Calculated properties

ωB97X-D3(BJ) predicts that the reactant complex of the gas-phase protolysis MoO2(acac)2 + HCl → MoO2(acac)Cl + Hacac (singlet; Hacac: acetylacetone (enol), acac: acetylacetonate) has an interatomic distance R(Mo-O) for the bond cleaved during the reaction of 1.98 Å, a Mayer bond order (MBO) of the Mo–O bond cleaved during the reaction of 1.05, an interatomic distance R(H-Cl) for the bond cleaved during the reaction of 1.30 Å, a Mayer bond order (MBO) of the H–Cl bond cleaved during the reaction of 0.92, a d(Mo–Cl) for the bond formed by the reaction of 4.19 Å and a Mayer bond index of the Mo-Cl bond that the reaction creates of 0.03.
ωB97X-D3(BJ) gives the gas-phase reaction Mo(OH)Cl4 + H2O → Mo(OH)2Cl3 + HCl a length of the newly formed Mo–O bond in the first product of 1.83 Å, a Mayer bond index for the Mo-O bond formed in the first product of 1.15, a net atomic charge of Mo in the first product by Hirshfeld partitioning of 0.81 e, a H-Cl distance (new bond, second product) of 1.28 Å and a Mayer bond order (MBO) of the newly formed H–Cl bond in the second product of 0.99.
B3LYP-D4/C-PCM gives TS2 (aqueous Mo–O cleavage by HF2⁻, MoO2(OH)-OMoO2OH cluster model of MoO3) (no further explicit waters, etchant at 1 mol/L, a path on which the metal first binds the new group; at this point: Mo-F forms, Mo-O breaks and H transfer) a length of the Mo–O bond to the leaving group of 2.393 Å, an absolute value of the imaginary frequency of 290 cm⁻¹, a d(Mo–F) of the forming bond of 2.370 Å and an angle of the bond being formed to the leaving-group bond of 83 °.